First-principles data

[DFT (PBEsol)] wurtzite GaN [P63mc]: m_h* (harmonic average over directions) = 0.408 m_e; vs expt.: hole mass 0.8 m_e (wurtzite, approximate)
[DFT (PBE)] MgLiN [F4̄3m]: mass density = 2.391 g/cc, average nearest-neighbor distance = 2.169 Å, lattice parameter a = 5.009 Å, Li-site bond length averaged over the 4 nearest neighbours = 2.169 Å; vs expt.: a = 4.97 Å (filled zincblende); MgLiN (antifluorite type): density 2.41 g/cm³
[revPBE] zinc-blende GaP [F-43m], -1% biaxial strain in the (001) plane: calculated band-gap energy = 1.61 eV; vs expt.: unstrained GaP (zincblende, F-43m): band gap 2.25 eV (indirect)
[DFT (LDA)] indium trifluoride (InF₃) [Pm3̄m], ε_biax = -1% in the (110) plane (remark: doubtful; without LO-TO splitting): top zone-centre optical mode = 612 1/cm
[DFT (PBEsol)] HfGeO4 [P-4m2]: electron band mass = 0.24 m_e
[DFT (r2SCAN)] TaNbO₅ [P2/m], ε_biax = -1.2% in the (001) plane: V/N = 16.9 A^3/atom
[rev-vdW-DF2] La₂CoNi [R3m], at p = 6 GPa: electronic DOS in a window of about ±0.2 eV centered on the Fermi energy = 1.129 states/eV per atom
[PET-OMat-S (machine-learned potential)] SrCaZrTiO6 [F-43m]: V/N = 13.1 A^3/atom